Si(001)/SiO2 interface, model 4, Si dangling bond (backed by three Si, a centre of the Pb family) near the interface, 1.3 Å from interface 1 on the Si side
functional: HISS
remark: one site in one model; one charge is only metastable; the same calculation in HSE06 failed its lab check
+1/0 CTL with respect to the VBM of Si: -0.07 eV

V_N near the Si3N4/Si(111) interface, z = 4.2 Å into a-Si3N4 (z = 0 at interface 2), bonding neighbors: 3 Si
functional: TASK
remark: one site in one model; includes a wider rearrangement of the stack; not converged with the cell's size; the same calculation in HSE06 missed its lab check
+1/0 CTL with respect to the VBM of Si: 0.51 eV